* Tl2Se3 (P21/c): optB86b-vdW ρ_calc 7.24 g/cm³, E_compound − E_competing phases 82 meV atom⁻¹, Fermi-level density of states 0.01 per eV per atom
* Hf3GeO8 (I-42m, no. 121): HSE06 calculated energy band gap 6.4 eV